DFT results

We ran r²SCAN on Ni6CrTi (P-6m2, no. 187) and found that its formation enthalpy is -0.20 eV atom⁻¹.